DFT results

Calculations on Ni-site Au in Al2Cu8NiRu in P3m1 (1/4 substitution) with DFT-PBEsol yield a DOS near E_F (about ±0.4 eV) of 0.530 states/eV per atom.

With DFT-r2SCAN, we obtain for the neutral Cu vacancy in Cu4Sc3Si4 in C2/m (33-atom host supercell) a DOS near E_F (about ±0.4 eV) of 0.288 states/eV per atom.

Calculations on Cd substituting for Si in Y5Si3 in P63/mcm (8.33% Cd) with DFT-PBEsol yield a DOS near E_F (about ±0.4 eV) of 0.759 states/eV per atom.

Calculations on a neutral Ni-on-Au antisite defect (10-fold site) in Au8Ni4Ba in I4/mmm (26-atom host supercell) with DFT-HSE06 yield a DOS near E_F (about ±0.4 eV) of 0.445 states/eV per atom.

With r²SCAN+D3(BJ)-ATM, we obtain for the neutral Cu vacancy (4-fold site) in Sn4Cu3PdSr2 in P-4m2 (30-atom host supercell) a DOS near E_F (about ±0.4 eV) of 0.432 states/eV per atom.

Calculations on a neutral native Sc interstitial in Sc8Se in P-62m (27-atom host supercell) with DFT (LDA) yield a DOS near E_F (about ±0.4 eV) of 1.316 states/eV per atom.

Calculations on Ta3W5C3N5 in Pm with DFT-r2SCAN yield a DOS near E_F (about ±0.4 eV) of 0.405 states/eV per atom.

With DFT-HSE06, we obtain for In substituting for Mg in MgScPt in P31m (1 in 9) a DOS near E_F (about ±0.4 eV) of 0.557 states/eV per atom.